Simulation summary

orthorhombic NaAg₇Cr₈Hf₈S₃₂ (space group #42)
functional: r2SCAN
shear modulus of elasticity: 27 GPa
elastic modulus: 72 GPa